Simulation summary

Compound  Space group  Theory  Formation energy [eV/atom]
KSmPdO3  C2/m  DFT-PBEsol  -1.92